MACE-MPA-0 (machine-learned potential) run on La3Te4 (I-43d), +2% uniaxial strain along [110] finished: strain-induced change in total energy = 1.649 meV/atom, uniaxial stress (tension positive) = 0.768 GPa
r²SCAN run on Co2N (Pnnm) finished: DOS within ~0.2 eV of E_F = 0.811 states/eV per atom
PET-OMat-S (machine-learned potential) run on Y2Pt4In3 (P-3m1) finished: volume per atom = 20.8 A^3/atom
r²SCAN run on Ti3Co2Si3 (Cmcm), -2.4% uniaxial strain along [010] finished: volume per atom = 13.3 A^3/atom
PET-OMat-S (machine-learned potential) run on TaAgGa2 (P4/mmm) finished: lowest zone-center optical phonon frequency (negative if imaginary) = 90.29 cm^-1
SevenNet-l3i5+D3(BJ) (machine-learned potential) run on Zn2SnGeP4 (P1) finished: relative energy vs. I-4 ordering = 0.564 meV/atom
r²SCAN run on SrCuSeF (P4/nmm), +0.75% biaxial strain in the (001) plane finished: lattice strain Δd/d_0 of the (001) planes = -0.850 %
HSE run on AuAgCu2In (R3m) finished: DOS within ~0.2 eV of E_F = 0.260 states/eV per atom
PBEsol0 run on Rb2SBr4 (I4/mmm) finished: calculated band-gap energy = 3.80 eV
r2SCAN-L run on Na2HfF6 (Immm) finished: volume per atom = 12.1 A^3/atom
TASK run on Na2LiAsSe4 (I-4) finished: hole eff. mass (directional harmonic avg.) = 1.116 m0, median energy of optical transitions = 6.514 eV
rMS-RPBEl run on Ta4TiNbFe2 (P4/mmm) finished: DOS within ~0.2 eV of E_F = 0.694 states/eV per atom, spin polarization P close to the Fermi level = 4.19 %, largest single-site spin moment (m_max) = 1.125 Bohr magnetons